Q: What does SOGGA give for Sr2CuAgF8 (space group Fmmm)?
A: The largest spin moment on one atom is 0.000 μB.

Task: estimate the hybrid DFT (HSE06) result for Cd2InN (space group R-3m).
Answer: formation energy 0.46 eV per atom

Q: What does DFT (PBEsol) give for BaAg2SnS4 (space group I222) (-1.2% uniaxial strain along [010])?
A: The energy relative to the unstrained cell is 0.326 meV/atom and the uniaxial stress, positive in tension is -0.364 GPa.

Task: estimate the hybrid DFT (HSE06) result for CdZn3Se3Te (space group R3m).
Answer: volume 26.0 Å³ per atom

Task: estimate the DFT (LDA) result for CoTe5 (space group P2/m).
Answer: lowest optical phonon at the zone centre (negative if imaginary) -62.08 cm⁻¹

Q: What does DFT (r2SCAN) give for CsK2I3 (space group P-3m1) (on the lattice of RbK2I3)?
A: The mean distance to the nearest neighbour is 3.556 Å and the mean distance from the Cs site to its 6 nearest neighbours is 3.782 Å.

Q: What does PET-MAD-S 1.6+D3(BJ) (machine-learned potential) give for SrCaBiBr (space group R3m)?
A: The elastic constant C44 is 15.85 GPa, the Poisson's ratio (Hill average) is 0.258, the longitudinal speed of sound in a polycrystal is 2.963 km/s, the transverse speed of sound in a polycrystal is 1.693 km/s and the elastic Debye temperature is 172.6 K.

Task: estimate the GLLB-SC result for GaAlN2 (space group P4/mmm) (biaxially strained by -1% in the (100) plane).
Answer: computed band gap 2.71 eV

Q: What does DFT (r2SCAN) give for AgCuSb (space group F-43m) (remark: without LO-TO splitting)?
A: The highest zone-center phonon is 175 cm⁻¹.

Task: estimate the HSE06+D3 result for Pb2MgI6 (space group P-31m).
Answer: computed smallest direct gap 3.241 eV

Task: estimate the DFT (r2SCAN) result for Ca3S2Te (space group P-3m1) (biaxially strained by -1.5% in the (0001) plane) (remark: without LO-TO splitting).
Answer: highest zone-center phonon 303 cm⁻¹

Task: estimate the DFT (LDA) result for Ti2HgCl4 (space group C2/m) (external pressure of 1 GPa) (remark: without LO-TO splitting).
Answer: highest zone-center phonon 426 cm⁻¹

Q: What does hybrid DFT (HSE06) give for In3GaAl2Sb6 (space group P3m1)?
A: The computed smallest direct gap is 0.427 eV.

Task: estimate the DFT (LDA) result for Ba2Ca2P2O (space group I4/mmm) (remark: doubtful: it includes the strain energy of another functional's geometry).
Answer: formation energy -1.80 eV per atom

Task: estimate the DFT (r2SCAN) result for Pb2Sn2S3Se (space group R3m).
Answer: formation energy -0.55 eV per atom

Task: estimate the PET-OMAD-S (machine-learned potential) result for Zn3Ta2O8 (space group Cmce).
Answer: shear modulus (Hill average) 51.91 GPa, Young's modulus (Hill average) 135.4 GPa, highest zone-centre vibration of the computed cell 855.8 cm⁻¹, Poisson's ratio (Hill average) 0.304, longitudinal speed of sound in a polycrystal 5.047 km/s and transverse speed of sound in a polycrystal 2.677 km/s

Task: estimate the hybrid DFT (HSE06) result for Ta2Li (space group P2_1/m).
Answer: density of states within about 0.2 eV of the Fermi level 0.817 states/eV per atom, shear modulus (Hill average) 21.91 GPa, Young's modulus (Hill average) 60.42 GPa, Poisson's ratio (Hill average) 0.379, longitudinal speed of sound in a polycrystal 3.147 km/s and transverse speed of sound in a polycrystal 1.390 km/s

Q: What does HSE06+D3(BJ) give for WTiSe3Te (space group P3m1)?
A: The volume is 20.5 Å³ per atom.

Q: What does DFT (PBEsol) give for AgInGa4S4Se4 (space group P-42m)?
A: The bulk modulus is 40 GPa.

Task: estimate the PBEsol+SOC result for CuZrGe (space group I4/mmm) (on the lattice of CuTiGe).
Answer: density of states within about 0.2 eV of the Fermi level 0.282 states/eV per atom

Q: What does rVV10 give for YBiO2I2 (space group P4mm) (biaxially strained by +2% in the (001) plane)?
A: The computed smallest direct gap is 1.805 eV.

Q: What does AM05 give for MnHgSe2 (space group R-3m)?
A: The density of states within about 0.2 eV of the Fermi level is 0.379 states/eV per atom, the mean Fermi velocity is 3.353 10⁵ m/s, the spin polarisation near the Fermi level is -36.74 % and the largest spin moment on one atom is 2.674 μB.

Q: What does DFT (PBEsol) give for In4NPAs2 (space group I-4)?
A: The lowest optical phonon at the zone centre (negative if imaginary) is 56.47 cm⁻¹.

Task: estimate the hybrid DFT (HSE06) result for Rb2Pt3Se4 (space group Fmmm).
Answer: electron effective mass 0.64 electron masses